Computed values

AlInPAs in P1, $\mathrm{V_{P}}^{0}$ (next to 3 Al and 1 In), cell size N$_{atoms}$ = 32 by PBEsol (remark: doubtful: the moment doesn't fit the electron count, so bands are partly filled on this k-mesh) -> net spin magnetic moment per cell 0.833 μB, largest atomic spin magnetic moment 0.059 μB
CuLi$_2$AsS$_4$ in I$\bar{4}$2m, $\mathrm{Ni_{Li}}$, 1 in every 8 substituted by B1WC -> net spin magnetic moment per cell 1 μB
RhZnScO$_4$ in Imma, $\mathrm{Ru_{Rh}}$, 1 in every 4 substituted by r2SCAN -> net spin magnetic moment per cell 1 μB, largest atomic spin magnetic moment 0.724 μB
cuprous iodide, $\mathrm{V_{I}}^{0}$ in a sheet, cell size N$_{atoms}$ = 36 by r2SCAN -> net spin magnetic moment per cell 1 μB, largest atomic spin magnetic moment 0.111 μB
Sn$_3$Zr$_2$S$_5$Se$_5$ in P3m1, $\mathrm{Br_{S}}$ (site 3 of 5), 1 in every 15 substituted by r2SCAN+D3(BJ) (remark: doubtful: the moment doesn't fit the electron count, so bands are partly filled on this k-mesh) -> net spin magnetic moment per cell 0.612 μB, largest atomic spin magnetic moment 0.112 μB
Ruddlesden-Popper ZrBa$_2$O$_4$ in I4/mmm, vanadium at the zirconium position, 1 in every 5 substituted by r2SCAN -> net spin magnetic moment per cell 1 μB, largest atomic spin magnetic moment 0.837 μB
SiGe in Cm, Mn substituting for Si (next to 3 Ge and 1 Si), 1 in 18 by LDA -> net spin magnetic moment per cell 3.002 μB, largest atomic spin magnetic moment 3.046 μB
VTi$_2$O$_6$ in P4$_2$/mnm, $\mathrm{v_{V}}^{0}$, cell size N$_{atoms}$ = 36 by GAM (remark: doubtful) -> net spin magnetic moment per cell 0.000 μB, largest atomic spin magnetic moment 0.000 μB